DFT results

At the PET-OMat-S (machine-learned potential) level, hexagonal ZrNi2Zn3 (space group P6/mmm) shows a K0 of 133 GPa.